tetragonal La2Cd2Sb2N in I4/mmm, at the lattice parameters of Mg2La2Sb2N; mBEEF; near-Fermi-level density of states (DOS, window half-width ≈ 0.2 eV): 0.366 states/eV per atom
Fe2CoGe in P4/mmm, -1% biaxial strain in the (100) plane; HISS; near-Fermi-level density of states (DOS, window half-width ≈ 0.2 eV): 0.278 states/eV per atom; spin polarization near the Fermi level: -20.19 %; maximum spin magnetic moment on a single atom: 3.268 μB; energy relative to the unstrained structure: 1.481 meV/atom; mean biaxial stress (tension positive): -2.110 GPa
monoclinic GaInAuCa in C2/m, under an applied pressure of 1.5 GPa; HSE; near-Fermi-level density of states (DOS, window half-width ≈ 0.2 eV): 0.241 states/eV per atom
Sn3TiS2Se3 in P3m1; rVV10; near-Fermi-level density of states (DOS, window half-width ≈ 0.2 eV): 0.461 states/eV per atom; G_H: 12.04 GPa; aggregate Young's modulus Y (VRH): 31.96 GPa; c11: 72.01 GPa; c12: 35.05 GPa; c13: 15.36 GPa
tetragonal Ga2ZnRu3 in P4/mmm; GGA-PBEsol; near-Fermi-level density of states (DOS, window half-width ≈ 0.2 eV): 1.078 states/eV per atom; G_H: 97.03 GPa; aggregate Young's modulus Y (VRH): 253.8 GPa; c11: 300.3 GPa; c12: 181.0 GPa; c13: 180.7 GPa
hexagonal Cu4PtLa in P-6m2; LDA; near-Fermi-level density of states (DOS, window half-width ≈ 0.2 eV): 0.481 states/eV per atom
B19 TiPd in Pmma, +2.4% biaxial strain in the (100) plane, other dimensions held; GGA-PBEsol; near-Fermi-level density of states (DOS, window half-width ≈ 0.2 eV): 1.221 states/eV per atom; Fermi velocity averaged over the Fermi surface: 2.784 10⁵ m/s; energy relative to the unstrained structure: 17.64 meV/atom; mean biaxial stress (tension positive): 7.822 GPa
tetragonal TaLaAs in P4/nmm; SCAN (remark: doubtful); near-Fermi-level density of states (DOS, window half-width ≈ 0.2 eV): 0.777 states/eV per atom
3R-NbSe2 in R3m, -1% uniaxial strain along [11-20]; rVV10; near-Fermi-level density of states (DOS, window half-width ≈ 0.2 eV): 0.982 states/eV per atom; Fermi velocity averaged over the Fermi surface: 2.256 10⁵ m/s; energy relative to the unstrained structure: 0.836 meV/atom; tension-positive uniaxial stress: -1.199 GPa
tetragonal CuNi2Nb in P4/mmm, at the lattice parameters of NbIr2Cu; HSE; near-Fermi-level density of states (DOS, window half-width ≈ 0.2 eV): 0.479 states/eV per atom; spin polarization near the Fermi level: 63.64 %; maximum spin magnetic moment on a single atom: 0.843 μB
rhombohedral Bi2Ti3 in R-3m; LDA; near-Fermi-level density of states (DOS, window half-width ≈ 0.2 eV): 0.656 states/eV per atom
rhombohedral CoRuVSi3 in R3m, (0001) biaxial strain, ε = +1%; r²SCAN; near-Fermi-level density of states (DOS, window half-width ≈ 0.2 eV): 0.673 states/eV per atom; energy relative to the unstrained structure: 2.998 meV/atom; mean biaxial stress (tension positive): 3.126 GPa
tetragonal Zn2TiHf in P4mm, at the lattice parameters of HfTiAg2; GGA-PBEsol; near-Fermi-level density of states (DOS, window half-width ≈ 0.2 eV): 0.799 states/eV per atom; Fermi velocity averaged over the Fermi surface: 3.247 10⁵ m/s
tetragonal PtPd3GeSi3 in P4mm; HSE; near-Fermi-level density of states (DOS, window half-width ≈ 0.2 eV): 0.294 states/eV per atom
tetragonal ScSrSb in P4/nmm; HSEsol; near-Fermi-level density of states (DOS, window half-width ≈ 0.2 eV): 0.568 states/eV per atom
tetragonal Zn4BaGe2Si in P4/mmm; GGA-PBEsol; near-Fermi-level density of states (DOS, window half-width ≈ 0.2 eV): 0.243 states/eV per atom
tetragonal SnSr4P in P4/mmm; HSE; near-Fermi-level density of states (DOS, window half-width ≈ 0.2 eV): 0.379 states/eV per atom
A15 vanadium-gallium; rVV10; near-Fermi-level density of states (DOS, window half-width ≈ 0.2 eV): 1.871 states/eV per atom
orthorhombic AgMo3 in Cmmm; HSE; near-Fermi-level density of states (DOS, window half-width ≈ 0.2 eV): 0.467 states/eV per atom; Fermi velocity averaged over the Fermi surface: 7.470 10⁵ m/s
tetragonal ZnRuTi2 in P4/mmm, ε = +2% along [001], all other strain components zero; SCAN; near-Fermi-level density of states (DOS, window half-width ≈ 0.2 eV): 0.398 states/eV per atom; Fermi velocity averaged over the Fermi surface: 3.106 10⁵ m/s
orthorhombic BiNiTe in Pmn2_1; r2SCAN+rVV10; near-Fermi-level density of states (DOS, window half-width ≈ 0.2 eV): 0.580 states/eV per atom
HfTaN2 in I41/amd; r²SCAN; near-Fermi-level density of states (DOS, window half-width ≈ 0.2 eV): 0.377 states/eV per atom
tetragonal Ga2CuTa in P4/mmm; MS1; near-Fermi-level density of states (DOS, window half-width ≈ 0.2 eV): 0.222 states/eV per atom; Fermi velocity averaged over the Fermi surface: 7.652 10⁵ m/s
FePtPdNi5 in P4/mmm; GGA-PBEsol; near-Fermi-level density of states (DOS, window half-width ≈ 0.2 eV): 1.157 states/eV per atom; spin polarization near the Fermi level: -56.63 %; G_H: 97.51 GPa; aggregate Young's modulus Y (VRH): 256.0 GPa; c11: 326.0 GPa; c12: 180.7 GPa
cubic InTa7 in Fm-3m; MS-B86bl (remark: doubtful: the average over energy may be far from the value at the Fermi level itself, and can even change the other way); near-Fermi-level density of states (DOS, window half-width ≈ 0.2 eV): 1.151 states/eV per atom
rhombohedral InPdAuLa in R3m; LAK; near-Fermi-level density of states (DOS, window half-width ≈ 0.2 eV): 0.605 states/eV per atom; Fermi velocity averaged over the Fermi surface: 5.343 10⁵ m/s
cubic Al4TiY in F-43m, at the lattice parameters of YScAl4; HSE; near-Fermi-level density of states (DOS, window half-width ≈ 0.2 eV): 0.368 states/eV per atom
V6AlZn in Pm-3; OFR2; near-Fermi-level density of states (DOS, window half-width ≈ 0.2 eV): 1.823 states/eV per atom
rhombohedral Al3Ga3Ag2 in R32; r2SCAN+SOC; near-Fermi-level density of states (DOS, window half-width ≈ 0.2 eV): 0.307 states/eV per atom
Zr2MoS6 in C2/m; LDA; near-Fermi-level density of states (DOS, window half-width ≈ 0.2 eV): 0.581 states/eV per atom; maximum spin magnetic moment on a single atom: 0.000 μB
tetragonal CuAg2Mo2 in I4mm, under an applied pressure of 4 GPa; v2-sregTM; near-Fermi-level density of states (DOS, window half-width ≈ 0.2 eV): 0.670 states/eV per atom
fcc lead; HSE12s; near-Fermi-level density of states (DOS, window half-width ≈ 0.2 eV): 0.423 states/eV per atom; Fermi velocity averaged over the Fermi surface: 16.86 10⁵ m/s